Ru(0001) (clean surface), surface Ru atom (bonded to 9 Ru, and to F of the adsorbate; level with the adsorbate-free surface's top heavy atom; one of 6 alike) beside reacted F2 (split into 2 × F (on Ru)), adsorbed at a surface density of 0.99 × 10¹⁴ per cm² by r2SCAN on r2SCAN+rVV10 geometries (remark: other products may be lower) -> net Bader charge of the ruthenium atom in the ground state 0.13 e, q$_{Bader}$(Ru) with the core hole (hole charge included) -0.15 e
titanium nitride (TiN) (Fm$\bar{3}$m), ruthenium replacing titanium (Ru$_{\mathrm{Ti}}$) by r²SCAN -> Ru Bader charge 0.98 e, local magnetic moment on Ru 0.0 μB, V$_{rel}$ 0.7 Å3, shortest ruthenium-nitrogen distance 2.15 Å
Ru interstitial in a-Ta$_{4}$N$_{5}$, initially placed in the largest voids and relaxed, averaged over sites by r²SCAN (remark: a learned potential made the glass) -> Bader charge of Ru at its equilibrium site -0.06 e, Bader volume of Ru at its equilibrium site 16.5 Å3, on-site magnetic moment of ruthenium in its relaxed configuration 0.0 μB, shortest interatomic distance from Ru after relaxation 2.06 Å
zirconium nitride (ZrN) (Fm$\bar{3}$m), Ru$_{\mathrm{i}}$ diffusion by r²SCAN -> Bader charge on Ru at the saddle point -0.41 e, m_Ru at the TS 0.0 μB, transition-state relaxation volume 24.3 Å3, shortest Ru–N separation in the transition-state geometry 1.99 Å, shortest Ru–Zr separation in the transition-state geometry 2.14 Å
Ru interstitial in a-Ti$_{38}$B$_{25}$N$_{37}$, initially placed in the largest voids and relaxed, averaged over sites by r²SCAN (remark: a learned potential made the glass) -> Bader charge of Ru at the saddle point of the lowest-barrier hop -0.20 e, QTAIM atomic volume of Ru at the saddle point of the hop with the smallest migration barrier 17.3 Å3, Ru magmom at the transition state of the easiest hop 0.1 μB, NN distance of Ru (saddle point, lowest-barrier hop) 2.04 Å
one Ru atom on free-standing pristine monolayer 1H-MoS$_{2}$, at 2% biaxial tension, at its landing site by r2SCAN+rVV10 -> q$_{Bader}$(Ru) 0.43 e, μ_Ru (Hirshfeld) 1.33 μB, M$_{tot}$ 2 μB, r$_{min}$(Ru–S) 2.26 Å, r$_{min}$(Ru–Mo) 2.66 Å
bare RuAl(110) surface, surface Ru atom (bonded to 6 Al and 4 Ru, and to Cl of the adsorbate; 0.1 Å above the adsorbate-free surface's top heavy atom; one of 4 alike) beside intact adsorbed Si2Cl6, adsorbed at a surface density of 1.00 × 10¹⁴ per cm² by r2SCAN on r2SCAN+rVV10 geometries (remark: at best metastable, as a reacted form is lower) -> net Bader charge of the ruthenium atom in the ground state -1.66 e, q$_{Bader}$(Ru) with the core hole (hole charge included) -1.49 e
one Ru atom on free-standing monolayer 1H-MoSe2 with one Mo vacancy, where it lands by r2SCAN+rVV10 -> q$_{Bader}$(Ru) 0.34 e, μ_Ru (Hirshfeld) 0.00 μB, M$_{tot}$ 0 μB, r$_{min}$(Ru–Se) 2.42 Å, r$_{min}$(Ru–Mo) 3.08 Å
molybdenum mononitride (MoN) (Pnma), Ru$_{\mathrm{i}}$ diffusion, b < c < a by r²SCAN -> Bader charge on Ru in the most stable configuration 0.33 e, m_Ru, lowest-energy state 0.0 μB, relaxation volume in the lowest-energy state 20.2 Å3, minimum Ru-N distance in the ground state 1.90 Å, minimum Ru-Mo distance in the ground state 2.44 Å
tantalum (Ta) (Im$\bar{3}$m), Ru$_{\mathrm{i}}$ diffusion by r²SCAN -> Bader charge on Ru in the most stable configuration -1.63 e, m_Ru, lowest-energy state 0.0 μB, relaxation volume in the lowest-energy state 22.3 Å3, minimum Ru-Ta distance in the ground state 2.32 Å
Ru interstitial in a-Al$_{3}$O$_{3}$N, charge state +1, ground-state site in each structural model, averaged over models by r²SCAN (remark: a learned potential made the glass) -> q$_{Bader}$(Ru) 0.36 e, M$_{tot}$ 1 μB
an extra Ru atom in organosilicate glass (SiCOH) with two methyl groups to three Si, charge 0, mean over cells by r²SCAN (remark: the glass is a bond-switching model; a saddle is unconfirmed; an electronic state is unsure) -> q$_{Bader}$(Ru) at the migration saddle 0.42 e, M$_{tot}$ (migration transition state) 0.5 μB, distance between Ru and the closest neighboring atom in the activated state of migration 1.59 Å, transition-state strain energy of the glass matrix for migration 8.76 eV
Si(100)-(2×1), with one OH and one H on each dimer, and every OH on the same side of the row, Ru atom (in O3Ru; bonded to 3 O, and to Si of the surface) of reacted RuO4 (split into O2Ru (on Si) and 2 × O (on Si)), coverage 0.85 per nm² by r2SCAN on r2SCAN+rVV10 geometries (remark: other products may be lower; less sure, as electrons probably drifted into a level that the hole pulls down) -> q$_{Bader}$(Ru) with the core hole (hole charge included) 0.21 e, screening electrons gained by the adsorbate with the core hole (Bader count, which overstates charge transfer) 0.82
Ru interstitial in a-ZrO$_{2}$, net charge +2, mean of the cells by r²SCAN (remark: a learned potential made the glass) -> Bader atomic charge of Ru at the migration starting point 1.12 e, total magnetization at the starting point of the migration path 0.7 μB, d$_{min}$(Ru–X), X = any atom, migration initial state 2.04 Å, lattice strain energy of the amorphous network before the migration jump 2.40 eV
Ir(111) (clean surface), Ru atom (bonded to 4 O, and to Ir of the surface) of intact adsorbed RuO4, adsorbed at a surface density of 0.98 × 10¹⁴ per cm² by r2SCAN on r2SCAN+rVV10 geometries (remark: at best metastable, as a reacted form is lower) -> net Bader charge of the ruthenium atom in the ground state 1.62 e, q$_{Bader}$(Ru) with the core hole (hole charge included) 1.15 e, screening electrons gained by the adsorbate with the core hole (Bader count, which overstates charge transfer) 1.14
one Ru atom on suspended single-layer 1H-WSe$_{2}$ with two adjacent Se2 double vacancies, each an empty column, at its landing site by r2SCAN+rVV10 -> q$_{Bader}$(Ru) -0.19 e, μ_Ru (Hirshfeld) 1.69 μB, M$_{tot}$ 2 μB, r$_{min}$(Ru–W) 2.46 Å, r$_{min}$(Ru–Se) 2.64 Å
tantalum disilicide (TaSi$_{2}$) (P6$_{2}$22), ruthenium replacing silicon (Ru$_{\mathrm{Si}}$) by r²SCAN -> Ru Bader charge -0.81 e, local magnetic moment on Ru 0.0 μB, V$_{rel}$ 4.2 Å3, shortest ruthenium-silicon distance 2.51 Å, shortest ruthenium-tantalum distance 2.66 Å